Simulation summary

In₂NiPd₉ [P4/mmm, tetragonal], Ag_Pd defect (site 3 of 4), 1-in-18 replacement | DFT-PBEsol | substitution energy 0.35 eV